DFT results

compound  system  theory  remark  result
amorphous In-Ga-Zn oxide (In:Ga:Zn = 2:1:3)  O atom (bonded to 1 In, 1 Ga and 1 Zn at 1.82 to 2.10 Å), defect-free, quenched sample 7  HSE06 on r²SCAN geometries  such values missed their lab check; a learned potential made the glass  quadrupole coupling C_Q of ¹⁷O 5.21 MHz
amorphous oxide of Ga and Zn in the atomic ratio 2:1  O atom (bonded to 3 Ga and 1 Zn; 2.77 Å from the defect) at an O vacancy (charge +2; the missing O was bonded to 3 Ga and 1 Zn; nearest metals Ga at 2.4 Å, Ga at 2.4 Å, Ga at 2.5 Å, Zn at 2.7 Å and Zn at 3.0 Å)  HSE06 on r²SCAN geometries  such values missed their lab check; a learned potential made the glass; includes a lasting rearrangement of the glass  quadrupole coupling C_Q of ¹⁷O 3.92 MHz
amorphous oxide of In and Ga in the atomic ratio 2:1  O atom (bonded to 2 In and 2 Ga; to 2 In and 1 Ga without the defect; 3.62 Å from the defect) at interstitial H (charge +1; as a hydroxyl; nearest metals Ga at 2.4 Å, In at 2.6 Å, Ga at 2.9 Å, In at 2.9 Å and In at 3.1 Å)  LAK on r²SCAN geometries  such values missed their lab check; a learned potential made the glass  quadrupole coupling C_Q of ¹⁷O -3.47 MHz
amorphous In-Zn oxide (In:Zn = 1:1)  O atom (bonded to 3 In and 1 Zn; 3.39 Å from the defect) at interstitial H (charge -1; as a hydroxyl; nearest metals In at 2.5 Å, In at 2.7 Å, In at 2.8 Å, In at 2.8 Å and In at 3.1 Å)  HSE06 on r²SCAN geometries  such values missed their lab check; a learned potential made the glass; it may ionize in a larger cell; metals trap two of the electrons, and in HSE06 such forms are almost never as stable as charge +1  quadrupole coupling C_Q of ¹⁷O -1.86 MHz
amorphous Ga-Zn oxide (Ga:Zn = 1:2)  O atom (bonded to 1 Ga and 3 Zn at 1.87 to 2.45 Å), defect-free, quenched sample 5  r²SCAN  such values missed their lab check; a learned potential made the glass  quadrupole coupling C_Q of ¹⁷O 2.96 MHz; field-gradient asymmetry η 0.32
amorphous InGaZnO4 cooled from the melt at 3 K/ps  O atom (bonded to 2 In and 1 Ga; 3.28 Å from the defect) at an O vacancy with one H 2.9 Å away (charge -1; as H on metal; the missing O was bonded to 3 In; the metals nearest to the vacant site are In at 1.9 Å, In at 1.9 Å, In at 2.0 Å, Zn at 2.9 Å and Ga at 3.5 Å)  HSE06 on r²SCAN geometries  such values missed their lab check; a learned potential made the glass; metals trap two of the electrons, and in HSE06 such forms are almost never as stable as charge +1; includes a lasting rearrangement of the glass  quadrupole coupling C_Q of ¹⁷O 5.48 MHz
glassy In2O3  O atom (bonded to 4 In; 3.20 Å from the defect) at an O vacancy with one H 2.8 Å away (charge -1; as H on metal; the missing O was bonded to 4 In; the metals nearest to the vacant site are In at 1.8 Å, In at 2.1 Å, In at 2.1 Å, In at 2.6 Å and In at 3.7 Å)  LAK on r²SCAN geometries  such values missed their lab check; a learned potential made the glass; it may ionize in a larger cell; metals trap two of the electrons, and in HSE06 such forms are almost never as stable as charge +1  quadrupole coupling C_Q of ¹⁷O -1.95 MHz
amorphous indium gallium zinc oxide with an atomic ratio of In:Ga:Zn = 1:2:1  O atom (bonded to 2 Ga and 1 Zn; 2.69 Å from the defect) at an O vacancy (charge +2; the missing O was bonded to 1 In and 2 Ga; nearest metals Ga at 2.0 Å, In at 2.4 Å, Ga at 3.0 Å, Ga at 3.1 Å and Ga at 3.2 Å)  r²SCAN  such values missed their lab check; a learned potential made the glass  quadrupole coupling C_Q of ¹⁷O -5.00 MHz; field-gradient asymmetry η 0.69
amorphous oxide of Ga and Zn in the atomic ratio 1:5  O atom (bonded to 4 Zn; 3.17 Å from the defect) at an O vacancy holding one H (charge +1; as H on metal; the missing O was bonded to 4 Zn; nearest metals Zn at 1.6 Å, Zn at 2.0 Å, Zn at 2.1 Å, Zn at 2.9 Å and Zn at 3.5 Å)  HSE06 on r²SCAN geometries  such values missed their lab check; a learned potential made the glass  quadrupole coupling C_Q of ¹⁷O -2.83 MHz
amorphous oxide of In and Zn in the atomic ratio 2:1  O atom (bonded to 3 In; 3.57 Å from the defect) at an O vacancy holding two H (charge +2; as one H on metal and a hydroxyl; the missing O was bonded to 4 In; nearest metals In at 1.9 Å, In at 2.0 Å, In at 2.4 Å, In at 2.6 Å and In at 3.3 Å)  HSE06 on r²SCAN geometries  such values missed their lab check; a learned potential made the glass; includes a lasting rearrangement of the glass  quadrupole coupling C_Q of ¹⁷O 4.57 MHz
amorphous Ga-Zn oxide (Ga:Zn = 1:1)  O atom (bonded to 2 Ga and 1 Zn; 3.27 Å from the defect) at an O vacancy (charge +2; the missing O was bonded to 2 Ga and 1 Zn; nearest metals Zn at 1.8 Å, Ga at 2.0 Å, Ga at 2.4 Å, Ga at 3.0 Å and Zn at 3.2 Å)  HSE06 on r²SCAN geometries  such values missed their lab check; a learned potential made the glass  quadrupole coupling C_Q of ¹⁷O 6.28 MHz
amorphous oxide of In and Zn in the atomic ratio 1:5  O atom (bonded to 4 Zn; 3.48 Å from the defect) at an O vacancy (charge 0; the missing O was bonded to 4 Zn; nearest metals Zn at 1.6 Å, Zn at 1.8 Å, Zn at 1.8 Å, Zn at 2.2 Å and Zn at 2.7 Å)  r²SCAN  such values missed their lab check; a learned potential made the glass; it may ionize in a larger cell  quadrupole coupling C_Q of ¹⁷O 2.83 MHz; field-gradient asymmetry η 0.78
amorphous oxide of In and Ga in the atomic ratio 1:2  O atom (bonded to 1 In and 2 Ga; 2.72 Å from the defect) at an O vacancy with one H 2.3 Å away (charge -1; as H on metal; the missing O was bonded to 1 In and 3 Ga; the metals nearest to the vacant site are Ga at 1.6 Å, Ga at 1.7 Å, Ga at 2.3 Å, In at 2.7 Å and Ga at 3.3 Å)  r²SCAN  such values missed their lab check; a learned potential made the glass; metals trap two of the electrons, and in HSE06 such forms are almost never as stable as charge +1; the sign means little, as η is near 1  quadrupole coupling C_Q of ¹⁷O -4.21 MHz; field-gradient asymmetry η 0.95
amorphous oxide of In and Zn in the atomic ratio 5:1  O atom (bonded to 3 In; 3.00 Å from the defect) at an O vacancy holding one H (charge +1; as H on metal; the missing O was bonded to 3 In; nearest metals In at 1.9 Å, In at 2.0 Å, In at 2.1 Å, In at 3.6 Å and In at 3.7 Å)  r²SCAN  such values missed their lab check; a learned potential made the glass  quadrupole coupling C_Q of ¹⁷O 5.63 MHz; field-gradient asymmetry η 0.48
amorphous indium gallium zinc oxide with an atomic ratio of In:Ga:Zn = 5:1:6  O atom (bonded to 1 Ga and 2 Zn; 3.32 Å from the defect) at interstitial H (charge +1; as a hydroxyl; nearest metals Zn at 2.4 Å, Ga at 2.5 Å, In at 2.7 Å, In at 2.7 Å and In at 3.0 Å)  r²SCAN  such values missed their lab check; a learned potential made the glass; includes a lasting rearrangement of the glass  quadrupole coupling C_Q of ¹⁷O 4.68 MHz; field-gradient asymmetry η 0.82
amorphous In-Ga-Zn oxide (In:Ga:Zn = 2:3:1)  O atom (bonded to 1 In and 2 Ga; 2.60 Å from the defect) at an O vacancy holding one H (charge +1; as H on metal; the missing O was bonded to 2 In and 2 Ga; nearest metals Ga at 1.9 Å, Ga at 2.2 Å, In at 2.4 Å, In at 2.4 Å and Zn at 3.5 Å)  r²SCAN  such values missed their lab check; a learned potential made the glass  quadrupole coupling C_Q of ¹⁷O 4.19 MHz; field-gradient asymmetry η 0.52
amorphous indium gallium zinc oxide with an atomic ratio of In:Ga:Zn = 2:1:2  O atom (bonded to 2 In, 1 Ga and 1 Zn at 1.97 to 2.40 Å), defect-free, quenched sample 5  r²SCAN  such values missed their lab check; a learned potential made the glass  quadrupole coupling C_Q of ¹⁷O 2.45 MHz; field-gradient asymmetry η 0.55
amorphous indium gallium zinc oxide with an atomic ratio of In:Ga:Zn = 3:2:1  O atom (bonded to 2 In, 1 Ga and 1 Zn; 2.79 Å from the defect) at interstitial H (charge -1; as H on metal; nearest metals Zn at 1.8 Å, In at 1.8 Å, In at 2.7 Å, Zn at 3.3 Å and Zn at 3.3 Å)  r²SCAN  such values missed their lab check; a learned potential made the glass; usually not the lowest form at this charge  quadrupole coupling C_Q of ¹⁷O 1.48 MHz; field-gradient asymmetry η 0.53
amorphous In-Zn oxide (In:Zn = 1:3)  O atom (bonded to 3 In and 1 Zn; 3.75 Å from the defect) at an O vacancy with one H 2.4 Å away (charge -1; as H on metal; the missing O was bonded to 1 In and 3 Zn; the metals nearest to the vacant site are In at 1.7 Å, Zn at 1.8 Å, Zn at 2.0 Å, Zn at 2.3 Å and In at 3.3 Å)  r²SCAN  such values missed their lab check; a learned potential made the glass; it may ionize in a larger cell; metals trap two of the electrons, and in HSE06 such forms are almost never as stable as charge +1  quadrupole coupling C_Q of ¹⁷O -2.18 MHz; field-gradient asymmetry η 0.78
amorphous indium gallium zinc oxide with an atomic ratio of In:Ga:Zn = 1:4:1  O atom (bonded to 2 Ga and 1 Zn; 3.05 Å from the defect) at interstitial H (charge +1; as a hydroxyl; nearest metals Zn at 2.5 Å, Ga at 2.5 Å, Ga at 2.6 Å, Zn at 2.6 Å and Ga at 2.7 Å)  LAK on r²SCAN geometries  such values missed their lab check; a learned potential made the glass  quadrupole coupling C_Q of ¹⁷O 5.37 MHz
amorphous In-Ga-Zn oxide (In:Ga:Zn = 3:1:2)  O atom (bonded to 1 In, 1 Ga and 1 Zn; 3.15 Å from the defect) at interstitial H (charge -1; as a hydroxyl; nearest metals Zn at 2.4 Å, Zn at 2.5 Å, Ga at 2.9 Å, Ga at 3.2 Å and In at 3.3 Å)  HSE06 on r²SCAN geometries  such values missed their lab check; a learned potential made the glass; it may ionize in a larger cell; metals trap two of the electrons, and in HSE06 such forms are almost never as stable as charge +1; includes a lasting rearrangement of the glass  quadrupole coupling C_Q of ¹⁷O 5.48 MHz
amorphous indium gallium zinc oxide with an atomic ratio of In:Ga:Zn = 3:1:1  O atom (of a hydroxyl; neighbours In at 2.18 Å (which has 6 O), In at 2.21 Å (6 O), In at 2.44 Å (6 O); H at 0.994 Å; 0.99 Å from the defect) at interstitial H (charge +1; as a hydroxyl; nearest metals Zn at 2.2 Å, In at 2.4 Å, In at 2.6 Å, Ga at 2.6 Å and In at 2.9 Å)  r²SCAN  such values missed their lab check; a learned potential made the glass  quadrupole coupling C_Q of ¹⁷O 5.32 MHz; field-gradient asymmetry η 0.69
amorphous In-Ga-Zn oxide (In:Ga:Zn = 5:1:3)  O atom (bonded to 1 In, 2 Ga and 1 Zn; to 2 Ga and 1 Zn without the defect; 3.12 Å from the defect) at an O vacancy (charge +2; the missing O was bonded to 2 In and 1 Ga; nearest metals In at 1.4 Å, In at 2.5 Å, Zn at 2.9 Å, Ga at 3.0 Å and Zn at 3.3 Å)  r²SCAN  such values missed their lab check; a learned potential made the glass; includes a lasting rearrangement of the glass  quadrupole coupling C_Q of ¹⁷O -2.28 MHz; field-gradient asymmetry η 0.86
amorphous indium gallium zinc oxide with an atomic ratio of In:Ga:Zn = 4:2:3  O atom (bonded to 2 Ga and 2 Zn; to 1 In, 2 Ga and 1 Zn without the defect; 3.34 Å from the defect) at an O vacancy with one H 2.7 Å away (charge -1; as H on metal; the missing O was bonded to 1 In, 1 Ga and 1 Zn; the metals nearest to the vacant site are Zn at 1.8 Å, In at 1.8 Å, In at 2.8 Å, In at 2.9 Å and Ga at 3.1 Å)  r²SCAN  such values missed their lab check; a learned potential made the glass; metals trap two of the electrons, and in HSE06 such forms are almost never as stable as charge +1  quadrupole coupling C_Q of ¹⁷O -2.43 MHz; field-gradient asymmetry η 0.45
glassy Ga2O3  O atom (bonded to 3 Ga; 3.32 Å from the defect) at an O vacancy with one H 2.3 Å away (charge -1; as H on metal; the missing O was bonded to 3 Ga; the metals nearest to the vacant site are Ga at 1.0 Å, Ga at 1.7 Å, Ga at 3.0 Å, Ga at 3.5 Å and Ga at 3.6 Å)  HSE06 on r²SCAN geometries  such values missed their lab check; a learned potential made the glass; metals trap two of the electrons; includes a lasting rearrangement of the glass  quadrupole coupling C_Q of ¹⁷O 5.64 MHz
amorphous oxide of In and Ga in the atomic ratio 1:1  O atom (bonded to 3 Ga; 2.71 Å from the defect) at an O vacancy with one H 3.2 Å away (charge -1; as H on metal; the missing O was bonded to 1 In and 2 Ga; the metals nearest to the vacant site are In at 1.7 Å, Ga at 1.7 Å, Ga at 2.2 Å, Ga at 2.6 Å and Ga at 3.5 Å)  LAK on r²SCAN geometries  such values missed their lab check; a learned potential made the glass; metals trap two of the electrons, and in HSE06 such forms are almost never as stable as charge +1; includes a lasting rearrangement of the glass  quadrupole coupling C_Q of ¹⁷O 5.24 MHz
amorphous oxide of In and Zn in the atomic ratio 1:2  O atom (bonded to 2 In and 2 Zn; 2.76 Å from the defect) at interstitial H (charge +1; as a hydroxyl; nearest metals Zn at 2.2 Å, In at 2.5 Å, In at 2.7 Å, Zn at 2.8 Å and Zn at 2.9 Å)  HSE06 on r²SCAN geometries  such values missed their lab check; a learned potential made the glass  quadrupole coupling C_Q of ¹⁷O 2.96 MHz
amorphous In-Ga oxide (In:Ga = 1:5)  O atom (bonded to 1 In and 2 Ga; 2.96 Å from the defect) at an O vacancy with two H 3.9 and 4.1 Å away (charge 0; as two H on metals; the missing O was bonded to 3 Ga; the metals nearest to the vacant site are Ga at 2.1 Å, Ga at 2.1 Å, Ga at 2.8 Å, Ga at 2.9 Å and Ga at 2.9 Å)  r²SCAN  such values missed their lab check; a learned potential made the glass; includes a lasting rearrangement of the glass  quadrupole coupling C_Q of ¹⁷O 4.17 MHz; field-gradient asymmetry η 0.80
amorphous indium gallium zinc oxide with an atomic ratio of In:Ga:Zn = 1:1:2  O atom (bonded to 1 Ga and 3 Zn; 3.84 Å from the defect) at an O vacancy (charge +2; the missing O was bonded to 4 Zn; nearest metals Zn at 1.9 Å, Zn at 2.2 Å, Zn at 2.4 Å, Zn at 2.7 Å and Zn at 2.9 Å)  LAK on r²SCAN geometries  such values missed their lab check; a learned potential made the glass  quadrupole coupling C_Q of ¹⁷O 2.78 MHz
amorphous In-Ga-Zn oxide (In:Ga:Zn = 1:1:4)  O atom (bonded to 1 In and 3 Zn; 3.13 Å from the defect) at an O vacancy holding one H (charge -1; as H on metal; the missing O was bonded to 1 In and 2 Zn; nearest metals Zn at 1.6 Å, Zn at 1.8 Å, In at 1.8 Å, In at 2.8 Å and Zn at 2.8 Å)  LAK on r²SCAN geometries  such values missed their lab check; a learned potential made the glass; metals trap two of the electrons, and in HSE06 such forms are almost never as stable as charge +1  quadrupole coupling C_Q of ¹⁷O -1.55 MHz
amorphous In-Ga-Zn oxide (In:Ga:Zn = 1:3:6)  O atom (bonded to 1 Ga and 3 Zn at 1.85 to 2.06 Å), defect-free, quenched sample 8  r²SCAN  such values missed their lab check; a learned potential made the glass  quadrupole coupling C_Q of ¹⁷O -3.83 MHz; field-gradient asymmetry η 0.82